Simulation summary

Zn₂CdHgTe₂Se₂ (space group C2) by HSE06 → enthalpy of mixing ΔH_mix from the I4̄2m end members Zn₂CdHgSe₄ and Zn₂CdHgTe₄ 9.210 meV atom⁻¹